According to PET-OMat-S (machine-learned potential), Ag6Nb2Ta (R-3m) has a bulk modulus of 131 GPa. At the PBEsol level, TlKSe3(110) surface (Cmc21) (film 12.0 angstroms in thickness) shows an electron affinity of 4.0 eV. According to HSE06, Pb5GeSe6 (P-62m) has a mean electron mass of 0.14 electron masses. According to OFR2, C at the N position (site 7 of 8) in NbZrHf6N8 (P3m1) (with 12.5% carbon) has a density of states within about 0.4 eV of the Fermi level of 0.257 states/eV per atom. According to rSCAN, Ca9Te2SeC9 (P-62m) has a volume of 20 Å³ per atom. At the PBEsol level, Hg2NaRbBr6(11-20) surface (R-3) (film 14.2 angstroms in thickness) shows a mean distance to the nearest neighbour of 2.699 Å, a distance between the film's outermost nuclei of 14.07 Å and a shortest distance between two atoms of 2.481 Å. At the HSE06 level, N substituting for S in BaIn2S2Se2 (Cccm) (1 in 8) shows a calculated widest gap near the Fermi level of 2.024 eV, a calculated gap between filled and empty levels of 2.024 eV, a net spin moment of the cell of 1 μB and a largest spin moment on one atom of 0.770 μB. According to HISS, a (110)-oriented surface of cesium hexachlororuthenate(IV) (Fm-3m) (film 7.2 angstroms in thickness) has an ionization potential of 7.8 eV.